InSe(0001) [P63/mmc]/CaGeN2(110) by r²SCAN+rVV10 with HSE06 band edges -> barrier height for holes going from InSe to CaGeN2 -0.383 eV, barrier height for electrons going from CaGeN2 to InSe -3.27 eV
TiO2(110) [P42/mnm]/CdGeAs2(101) by r²SCAN+rVV10 with HSE06 band edges -> barrier height for holes going from TiO2 to CdGeAs2 -2.80 eV, barrier height for electrons going from CdGeAs2 to TiO2 0.116 eV
PbCl2(001)/Te2SO7(110), lattice match 4 by r²SCAN+rVV10 with HSE06 band edges -> barrier height for holes going from PbCl2 to Te2SO7 0.682 eV, barrier height for electrons going from Te2SO7 to PbCl2 0.115 eV
P2/c InTaO4(010) on P21 Te2O5(001) by r²SCAN+rVV10 with HSE06 band edges -> barrier height for holes going from InTaO4 to Te2O5 0.0778 eV, barrier height for electrons going from Te2O5 to InTaO4 2.10 eV
RbAlF4(001)/Ca2Ge(001) by r²SCAN+rVV10 with HSE06 band edges -> barrier height for holes going from RbAlF4 to Ca2Ge -5.35 eV, barrier height for electrons going from Ca2Ge to RbAlF4 3.62 eV
I4/mmm K2MgH4(001) on P-3m1 La2O3(0001) by r²SCAN+rVV10 with HSE06 band edges -> barrier height for holes going from K2MgH4 to La2O3 1.48 eV, barrier height for electrons going from La2O3 to K2MgH4 0.811 eV
Fm-3m Mg2Si(110) on Fm-3m PbTe(100) by r²SCAN+rVV10 with HSE06 band edges -> barrier height for holes going from Mg2Si to PbTe 0.591 eV, barrier height for electrons going from PbTe to Mg2Si 0.743 eV
hexagonal GaN(11-20)/monoclinic HfZrO4(10-2) [ferroelectric hafnia (210)] by r²SCAN+rVV10 with HSE06 band edges -> barrier height for holes going from GaN to HfZrO4 1.75 eV, barrier height for electrons going from HfZrO4 to GaN -0.768 eV
LiI(100)/SrS(100) by r²SCAN+rVV10 with HSE06 band edges -> barrier height for holes going from LiI to SrS 0.698 eV, barrier height for electrons going from SrS to LiI 2.25 eV
SnO2(110)/hexagonal GaN(10-10) by r²SCAN+rVV10 with HSE06 band edges -> barrier height for holes going from SnO2 to GaN -1.57 eV, barrier height for electrons going from GaN to SnO2 -1.92 eV
SrTiO3(110)/CuScO2(11-22), lattice match 3 by r²SCAN+rVV10 with HSE06 band edges -> barrier height for holes going from SrTiO3 to CuScO2 -1.34 eV, barrier height for electrons going from CuScO2 to SrTiO3 -1.65 eV
SrCN2(11-20)/CuBS2(101) by r²SCAN+rVV10 with HSE06 band edges -> barrier height for holes going from SrCN2 to CuBS2 -0.855 eV, barrier height for electrons going from CuBS2 to SrCN2 0.816 eV
NaCl(100)/La2O2S(01-11) by r²SCAN+rVV10 with HSE06 band edges -> barrier height for holes going from NaCl to La2O2S -1.91 eV, barrier height for electrons going from La2O2S to NaCl 0.692 eV
Ar(110)/ScTaO4(110) by r²SCAN+rVV10 with HSE06 band edges -> barrier height for holes going from Ar to ScTaO4 -2.95 eV, barrier height for electrons going from ScTaO4 to Ar 1.67 eV
C2/c ZrMo2O8(11-1) on C2/c Nb2O5(111) by r²SCAN+rVV10 with HSE06 band edges -> barrier height for holes going from ZrMo2O8 to Nb2O5 0.0746 eV, barrier height for electrons going from Nb2O5 to ZrMo2O8 0.298 eV
Mg2Si(111)/Be2C(111) by r²SCAN+rVV10 with HSE06 band edges -> barrier height for holes going from Mg2Si to Be2C 0.00403 eV, barrier height for electrons going from Be2C to Mg2Si -1.37 eV